Computed values

Calculations on Al diffusion along the Σ3 (112)[1-10] symmetric tilt grain boundary in bcc Mo with r2SCAN (remark: this method missed its lab check) yield an energy of the substitutional Al above the most stable state of Al there of 0.00 eV and an energy of the pair of substitutional Al and a vacancy on Mo sites above the most stable state of Al there of 2.58 eV.